Computed values

With r²SCAN, we obtain for an O atom (bonded to 3 In and 1 Zn; 3.87 Å from the defect) at interstitial H (charge -1; as a hydroxyl; nearest metals Ga at 2.4 Å, In at 2.5 Å, Zn at 2.6 Å, In at 2.7 Å and Zn at 2.7 Å) in amorphous InGaZnO4 generated with a cooling rate of 270 K/ps (remark: such values missed their lab check; a learned potential made the glass; it may ionize in a larger cell; metals trap two of the electrons, and in HSE06 such forms are almost never as stable as charge +1; includes a lasting rearrangement of the glass) a ¹⁷O quadrupole coupling constant (C_Q) of 1.88 MHz and an asymmetry parameter η of the electric field gradient tensor of 0.53.